Compound  Space group  Theory  Remark  Energy of mixing from Ta2Nb2Mn and Ta2Nb2Fe in the I4/mmm structure [meV/atom]
orthorhombic Ta4Nb4MnFe  Cmmm  AM05  doubtful: it includes the strain energy of another functional's geometry  -3.648